tetragonal CoNi2Pd in P4/mmm, (110) facet, film thickness 9.1 Å | r2SCAN | total magnetic moment per atom 0.97 μB/atom
Mn4FeNi5 in C2/m | HSE06 | total magnetic moment per atom 2.41 μB/atom
rhombohedral ordered Cs0.25Rb0.75GdSe2 in R-3m | r2SCAN | total magnetic moment per atom 1.75 μB/atom
rhombohedral F6NiPd in R-3, (11-20) facet, film thickness 4.9 Å | PBEsol+U | total magnetic moment per atom 0.25 μB/atom
trigonal CoCu4Ni in P3m1 | HSE06 | total magnetic moment per atom 0.45 μB/atom
Ba2NiF6, (0001) film, about 9 Å thick (on the ordered crystal's own axes), with Pb for the outermost Ba | PBEsol | total magnetic moment per atom 0.22 μB/atom
Mn3FeSn2F12 in C2 | HISS | total magnetic moment per atom 1.06 μB/atom
ScInGaCrO6 in R3 | PBEsol+U+SOC | total magnetic moment per atom 0.30 μB/atom
monoclinic Cr2S6Ti in C2/m | r2SCAN+rVV10 | total magnetic moment per atom 0.50 μB/atom
orthorhombic CePtZn in Pnma, (001) facet, film thickness 4.0 Å | PBEsol | total magnetic moment per atom 0.34 μB/atom
hexagonal CrPTa in P-62m | r2SCAN | total magnetic moment per atom 0.00 μB/atom
monoclinic CrS5SeTa2 in Cm, two-dimensional (2D) nanosheet, 2 layers thick | r2SCAN+D3(BJ) | total magnetic moment per atom 0.22 μB/atom
wurtzite MnTe | HSE06 (remark: not the ground state) | total magnetic moment per atom 2.50 μB/atom
tetragonal AlCr5 in P4/mmm | r2SCAN (remark: doubtful) | total magnetic moment per atom 0.49 μB/atom
tetragonal As2GdNi4 in P42/mnm | HSE12s | total magnetic moment per atom 1.42 μB/atom
monoclinic CoS4Ti2 in C2/m, (100) facet, film thickness 11.0 Å | HSE06 | total magnetic moment per atom 0.41 μB/atom
cubic Co2MnZn in Fm-3m | OFR2 | total magnetic moment per atom 0.84 μB/atom
trigonal CHo2N2O2 in P-3m1 | HSE06 | total magnetic moment per atom 1.14 μB/atom
YIr2O6 in P-31m | r2SCAN+SOC (remark: not the ground state) | total magnetic moment per atom 0.29 μB/atom
NpB12 in Fm-3m, (001) surface, 3.7 Å film | v2-sregTM | total magnetic moment per atom 0.30 μB/atom
rhombohedral Co2Ga4RuY in R-3m, (10-10) facet, film thickness 3.5 Å | PBEsol | total magnetic moment per atom 0.19 μB/atom
cubic MnRhTe in F-43m, (110) facet, film thickness 8.6 Å | HSE06 | total magnetic moment per atom 1.37 μB/atom
tetragonal BrOPu in P4/nmm | HSEsol | total magnetic moment per atom 1.67 μB/atom
tetragonal ErMn2Si2 in I4/mmm, (100) facet, film thickness 5.7 Å | PBEsol | total magnetic moment per atom 1.37 μB/atom
thortveitite-type As2Mn2O7 | HSE06 (remark: not the ground state) | total magnetic moment per atom 0.91 μB/atom
tetragonal PrRh2Si2 in I4/mmm, (100) facet, film thickness 6.1 Å | PBEsol+U | total magnetic moment per atom 0.43 μB/atom
MnFe2Ge in Fm-3m, (110) surface, 4.0 Å film | r2SCAN | total magnetic moment per atom 2.25 μB/atom
tetragonal NiO6Ta2 in P42/mnm | r2SCAN+rVV10 | total magnetic moment per atom 0.22 μB/atom
tetragonal Co2Ga3Ni in P4/mmm, (110) facet, film thickness 3.9 Å | HISS | total magnetic moment per atom 0.56 μB/atom
cubic IrMn2Si in F-43m, (110) facet, film thickness 8.1 Å | PBEsol (remark: doubtful) | total magnetic moment per atom 1.01 μB/atom
rhombohedral Co2Ni4Pd in R-3m, (11-20) facet, film thickness 5.0 Å | r2SCAN | total magnetic moment per atom 1.07 μB/atom
tetragonal CrN5Nb4 in I4/m, (001) facet, film thickness 6.5 Å | HSE06 | total magnetic moment per atom 0.33 μB/atom